Calculated properties

| compound | space group | experiment | theory | result |
|---|---|---|---|---|
| Sr4P2Se | Fd-3m | - | HSE06 | calculated least direct gap 1.83 eV; calculated band gap with spin-orbit coupling 1.82 eV |
| SrRhCuH6 | P312 | - | HSE06 | calculated least direct gap 2.28 eV; calculated band gap with spin-orbit coupling 1.10 eV |
| RbY(SO4)2 | P2/c | - | HSE06 | calculated least direct gap 7.86 eV; calculated band gap with spin-orbit coupling 7.86 eV |
| UB4O8 | C2/c | - | HSE06 | calculated least direct gap 2.84 eV |
| Cu2GaF6 | Pnnm | - | HSE06 | calculated least direct gap 0.51 eV |
| C15H21NO2 | P-1 | - | HSE06 | calculated least direct gap 5.62 eV; calculated band gap with spin-orbit coupling 5.62 eV |
| Na3Cu3As2 | R-3m | - | HSE06 | calculated least direct gap 1.21 eV; calculated band gap with spin-orbit coupling 0.88 eV |
| Cs2SiTe4 | C2/m | - | HSE06 | calculated least direct gap 2.05 eV; calculated band gap with spin-orbit coupling 1.88 eV; calculated least direct gap with spin-orbit coupling 1.99 eV |
| β-MnTe2O5 | - | - | HSE06 | calculated least direct gap 3.17 eV; calculated band gap with spin-orbit coupling 2.96 eV |
| CsBiGeS4 | P21/c | CsBiGeS4 (monoclinic): band gap 2.28 eV | r²SCAN+rVV10 | calculated least direct gap 2.24 eV; calculated band gap with spin-orbit coupling 1.74 eV |
| Rb3K3CrBr8 | C2/m | - | HSE06 | calculated least direct gap 3.07 eV |
| La2Mn2O7 | Fd-3m | - | HSE06 | calculated least direct gap 2.04 eV |